DFT results

formula & symmetry & case & functional & electron work function [eV] \\
\hline
Ba3Au4In4 & Immm & (100) surface, ending in Ba3Au4In4 over Ba3Au4In4 & r2SCAN & 3.3 \\
Nd$_{2}$Ni$_{2}$In & P4/mbm, #127 & (110) surface plane, Ni-terminated, with Nd$_{2}$Ni$_{2}$ beneath & r2SCAN & 3.8 \\
Fe$_{2}$AuAl$_{3}$ & P4/mmm, #123 & (001) surface plane, terminated by a half layer of Au, with Al beneath & r2SCAN & 4.8 \\
MgRuO$_{4}$ & Pnc2, #30 & (011) surface plane, O-terminated, with Ru beneath & r2SCAN & 6.4 \\
CsCl-type ScIr & - & (111) surface plane, Ir-terminated, with Sc beneath & r2SCAN & 4.4 \\
TiAl$_{2}$ & I4$_{1}$/amd, #141 & (001) surface plane, Al-terminated, with Ti beneath & r2SCAN & 4.3 \\
Sr3Ir4Sn4 & I-43m & (211) surface, ending in Sr (out of SrIrSn) over Sn & r2SCAN & 2.8 \\
La$_{6}$Co$_{13}$Sn & I4/mcm, #140 & (103) surface plane, Co-terminated, with Co, Co, Co, La, Co, 2 Co, La, LaCo, Sn, LaCo, La, 2 Co, Co, La, Co, Co, Co, Co, Co, La and 3 Co beneath & r2SCAN & 3.2 \\
LaMgPt & P-62m, #189 & (11-20) surface plane, terminated by a half layer of Mg, with 2 La beneath & r2SCAN & 2.6 \\
Zr$_{3}$C$_{2}$O & C2/m, #12 & (131) surface plane, Zr$_{3}$C$_{2}$O-terminated, with Zr$_{3}$C$_{2}$O beneath & r2SCAN & 2.6 \\
CaCu$_{2}$Al$_{5}$ & Immm, #71 & (011) surface plane, Ca-terminated, with Al beneath & r2SCAN & 2.8 \\
FePd$_{3}$ & I4/mmm, #139 & (101) surface plane, terminated by a half layer of Fe, with Pd beneath & r2SCAN & 4.4 \\
HgGa$_{4}$Sb$_{4}$Te & R3m, #160 & (0001) surface plane, terminated by a half layer of Hg, with Sb beneath & r²SCAN+rVV10 & 4.6 \\
Ba3InGaSn2 & Imm2 & (101) surface, ending in Ba over Sn, Ba, Sn, Ba and In & r2SCAN & 2.4 \\
ZnFeSnO$_{4}$ & Imma, #74 & (011) surface plane, Zn-terminated, with 3 O beneath & r2SCAN & 4.5 \\
rhombohedral La$_{2}$Ni$_{7}$ & - & (10-11) surface plane, Ni-terminated, with La beneath & r2SCAN & 3.5 \\